Ir(111) (clean surface), O atom (in C5H7O2; bonded to C, and to Ir of the surface; O-C 1.26 Å, O-surface Ir 2.16 Å) of the adsorbed product of the step Cu(acac)2 → Cu(acac)* + acac*, surface coverage 0.98 nm⁻² by r2SCAN on r2SCAN+rVV10 geometries (remark: the product may have lower forms) -> Bader charge of O (ground state) -1.15 e, Bader charge of O (with the core hole, counting its charge) -0.73 e, adsorbate's gain of Bader electrons with the core hole (which overstates the charge transfer) 0.74
H-terminated 4H-SiC(0001) (one H per surface Si atom), etch step (*C)3Si• + HF(g) → (*C)3SiF + H(g) (the dangling bond taking F from HF), cell area 0.98 nm² by r2SCAN+rVV10 (remark: on the hexagonally stacked one of this polytype's two terraces) -> highest occupied level of the slab (before the step, relative to vacuum) -5.37 eV, lowest unoccupied level of the slab (before the step, relative to vacuum) -3.63 eV, change in the cell's outward dipole (at the transition state, from the surface before the step) -0.08 e Å
diamond cubic Si (space group Fd-3m), Au on Si's site next to Bi on Si's site, in its lowest form at each charge by DFT-HSE06 (remark: the spin is unsure) -> relaxation volume (charge +1, Fermi level at the valence band top) 18.6 Å³, relaxation volume (charge +1, Fermi level at the conduction band bottom) 15.7 Å³, slope of the formation energy with tensile biaxial strain in the (001) plane (charge +1, Fermi level at the valence band top, minimum over orientations) -195 meV/%, slope of the formation energy with tensile biaxial strain in the (001) plane (charge +1, Fermi level at the valence band top, maximum over orientations) -38 meV/%, slope of the formation energy with tensile strain under uniaxial stress along [110] (charge +1, Fermi level at the valence band top, minimum over orientations) -103 meV/%, slope of the formation energy with tensile strain under uniaxial stress along [110] (charge +1, Fermi level at the valence band top, maximum over orientations) 28 meV/%
titanium silicide (TiSi₂) (space group Cmcm), Co_Ti defect by optB86b-vdW on r2SCAN geometries (remark: not checked against measurements) -> solution energy (against bulk Co and bulk Ti) 2.33 eV
unmodified aluminum (111), ordered monolayer of the phosphonic acid C6H2F5O3P (R-PO(OH)2 → RPO3H* + ½ H2, R = pentafluorophenyl), Γ = 3.63 molecules nm⁻², 2/cell by rev-vdW-DF2 (remark: this kind of calculation missed its lab check; such changes were mostly too negative; a thicker slab binds a little more weakly) -> change in work function on coating -0.22 eV
Al₄Sb₃As (space group P4̄3m), Pd_Al defect, ordered alloy by DD-RSH-CAM -> zero phonon line (electron capture at charge 0) 0.84 eV, relaxation energy (electron capture at charge 0) 0.18 eV, mean phonon energy (electron capture at charge 0) 22 meV, lower bound on the Huang Rhys factor (electron capture at charge 0) 8.0, classical barrier to nonradiative capture (electron capture at charge 0) 0.62 eV, emission peak if radiative (electron capture at charge 0) 0.66 eV
surface-hydroxylated m-HfO₂(001) (7.6 OH_br/nm²), C atom (bonded to 2 O, and to O of the surface) of intact adsorbed CO2, surface coverage 0.95 nm⁻² by r2SCAN ΔSCF on r2SCAN+rVV10 geometries (remark: its lab check passed, but had no case like this; a bond of the surface opens) -> core-level C 1s binding energy (from the vacuum level of the adsorbate-free surface, calibrated to one measured line) 294.25 eV
the reaction SiH3CH3* → CH3* + SiH3* on Co/Si-terminated CoSi(100) precovered with 6.8 CH3 per nm², 1.17 nm² cell by optB88-vdW//rev-vdW-DF2 (remark: not checked against measurements; the layer rearranges into a higher form than its reference, and a lower one may exist) -> reaction energy (each species adsorbed separately) 0.56 eV
2×1 Si₀.₂₅Ge₀.₇₅(001) with an adlayer of hydrogen everywhere but the reacting site, band of the antisymmetric B-H stretch of BH2 bonded to two Si (one mode per cell) at the reacting site after the step B2H6(g) → BH3* + BH3(g) (at the two atoms of one dimer (bare Si and bare Si)), 2.5 nm² surface cell by DFT-PBEsol (remark: the product may have lower forms) -> mean length of the stretching bonds 1.211 Å
otherwise clean germanium (001)-(2×1) surface, reaction AlCl2* → AlCl* + Cl* (decomposition of an adsorbed fragment; the group's Cl moves to a surface Ge atom that is bonded to its site, and its Al atom bonds to a surface Ge atom that is two bonds from its site) at neighbouring atoms of two dimers in one row (Ge-AlCl2 and Ge-Cl), 2.56 nm² supercell by r2SCAN+rVV10 (remark: a state with two lone dangling bonds may have a lower, spin-polarized form; the surface rearranged as it relaxed) -> zero-point correction to the reaction energy 0.00 eV
amorphous InZnO_x (In/Zn = 5/1), In atom (bonded to 6 O at 2.11 to 2.38 Å), quenched structure 7, no defects by HSE06 on r2SCAN geometries (remark: such values missed their lab check, which had only other elements; a learned potential made the glass) -> quadrupole coupling C_Q of ¹¹⁵In -231 MHz
amorphous In-Ga-Zn oxide (In:Ga:Zn = 1:1:4), O atom (bonded to 2 In and 2 Zn; 2.72 Å from the defect) at an O vacancy (charge +2; the missing O was bonded to 1 In and 2 Zn; nearest metals Zn at 1.9 Å, Zn at 2.2 Å, Zn at 2.6 Å, In at 3.0 Å and In at 3.4 Å) by DFT-r2SCAN (remark: such values missed their lab check; a learned potential made the glass) -> quadrupole coupling C_Q of ¹⁷O 2.90 MHz, field-gradient asymmetry η 0.32
monoclinic ZrO₂ (space group P2₁/c), Sc_Zr–Ge_Zr pair, charge 0, spin 1/2, about C1 symmetry, nucleus: Zr with 7 O at 2.04 to 2.29 Å, 6.73 Å from the atom with the most spin by DD-PBE0 on HSE06 geometries (remark: a lower, rearranged state exists; the isotropic part lacks core polarization) -> axial ⁹¹Zr hyperfine coupling b (A∥ = a + 2b) -0.24 MHz
W(110) (clean surface), Ti atom (in Cl2Ti; bonded to 2 Cl, and to 4 W of the surface) of the adsorbed product of the step TiCl3* → TiCl2* + Cl* (earlier: TiCl4 dissociates at its bond to Cl), surface coverage 0.88 nm⁻² by RPBE ΔSCF on r2SCAN+rVV10 geometries (remark: not checked against measurements; the product may have lower forms; less sure for a transition metal in a compound) -> core-level Ti 2p3/2 binding-energy shift (relative to Ti bonded to 4 Cl in gaseous TiCl4, after adding the adsorbate-free surface's work function) -5.96 eV
CuAlP₂S₆ monolayer, CuInP₂S₆ structure type, without the polar distortion, lattice held at that of the polar form by r2SCAN+rVV10 (remark: not checked against measurements) -> energy relative to the polar form 169.10 meV per 10-atom cell
amorphous InGaO_x (In/Ga = 1/5), O atom (bonded to 3 Ga; 1.73 Å from the defect) at interstitial H (charge +1; as a hydroxyl; nearest metals Ga at 2.3 Å, In at 2.4 Å, Ga at 2.5 Å, In at 2.7 Å and Ga at 2.8 Å) by DFT-r2SCAN (remark: not checked against measurements; a learned potential made the glass; without the cell's charged background, about 0.2 eV higher per unit of positive charge; with the core hole its sign may differ) -> initial-state O 1s binding-energy shift (relative to its element's mean in the defect-free film) 1.08 eV, initial-state O 1s binding-energy shift (relative to the same atom without the defect) 0.31 eV
a-SiO₂ with F coverage of 4.1 nm⁻², C atom (bonded to 3 H and N; one of 4 alike) of intact adsorbed Mo(NtBu)2(NMe2)2, surface coverage 0.69 nm⁻² by PBEsol ΔSCF on r2SCAN+rVV10 geometries (remark: not checked against measurements; one small patch, and a learned potential made the glass; the surface is metastable, as it has a lower form) -> core-level C 1s binding-energy shift (relative to C bonded to 3 H and N in gaseous Mo(NtBu)2(NMe2)2) 0.47 eV
Mo(110) (clean surface), intact adsorbed CH3, surface coverage 0.89 nm⁻² by r2SCAN on r2SCAN+rVV10 geometries -> work function with the adsorbate 4.35 eV
*CH₃CH(CH₃)CH₃ → *CH₃CH(CH₂)CH₃ + *H on NiAl(100) (Al-terminated) by RPBE//rev-vdW-DF2 (remark: not checked against measurements) -> reaction energy (each species adsorbed separately) -0.29 eV
gaseous GaS, name: gallium monosulfide by G0W0@ωB97X-D3(BJ)//ωB97X-D3(BJ) (remark: not checked against measurements) -> binding energy of occupied level 1 (counted from the highest, with levels of like energy grouped) 9.4 eV, binding energy of occupied level 2 (counted from the highest, with levels of like energy grouped) 9.6 eV, binding energy of occupied level 3 (counted from the highest, with levels of like energy grouped) 9.8 eV, binding energy of occupied level 4 (counted from the highest, with levels of like energy grouped) 12.4 eV, binding energy of occupied level 5 (counted from the highest, with levels of like energy grouped) 13.6 eV, binding energy of occupied level 6 (counted from the highest, with levels of like energy grouped) 20.1 eV
OH-terminated bixbyite In₂O₃(111) with a bridging OH density of 3.4 nm⁻², C atom (in C8H24N4Ta; bonded to 3 H and N; one of 8 alike) of the adsorbed product of the step O-H* + Ta(NMe2)5 → O-Ta(NMe2)4* + HNMe2, surface coverage 0.56 nm⁻² by r2SCAN on r2SCAN+rVV10 geometries (remark: the product may have lower forms) -> Bader charge of C (ground state) 0.37 e, Bader charge of C (with the core hole, counting its charge) -0.75 e, adsorbate's gain of Bader electrons with the core hole (which overstates the charge transfer) 0.14, range of the initial-state C 1s shifts over the like atoms (highest less lowest) 0.87 eV
amorphous Ga-Zn oxide (Ga:Zn = 2:1), Ga atom (with a share of the trapped electrons; neighbours O at 1.85, 1.93 and 2.05 Å; nearest metal Zn at 2.54 Å; 1.77 Å from the defect) at an O vacancy holding one H (charge -1; as H on metal; the missing O was bonded to 2 Ga and 2 Zn; nearest metals Ga at 1.8 Å, Zn at 2.1 Å, Zn at 2.1 Å, Ga at 2.4 Å and Ga at 3.3 Å) by LAK on r2SCAN geometries (remark: such values missed their lab check; a learned potential made the glass; metals trap two of the electrons; includes a lasting rearrangement of the glass) -> quadrupole coupling C_Q of ⁷¹Ga 29.9 MHz, field-gradient asymmetry η 0.84
sinoite (Si₂N₂O), O_N–N_O pair, charge +1, spin 1/2, about C1 symmetry, nucleus: N with 2 Si at 1.66 to 1.70 Å, part of the defect and with the most spin by r2SCAN on HSE06 geometries (remark: in a test radical the isotropic part was over 25% off the all-electron value) -> isotropic ¹⁴N hyperfine coupling a 48.4 MHz, axial ¹⁴N hyperfine coupling b (A∥ = a + 2b) 36.1 MHz
the reaction Pt(CH3)2(CO)2* → Pt(CH2)(CH3)(CO)2* + H* on Pt(111) by harmonic transition-state theory on optB88-vdW//rev-vdW-DF2 (remark: the same calculation in rev-vdW-DF2 missed its lab check on barriers; a bond is so stretched that an adsorbate may be little more than its pieces; a ligand is bound by another atom than usual) -> log10 of the backward rate constant in s⁻¹ (300 °C, per site at unit coverages) 3.2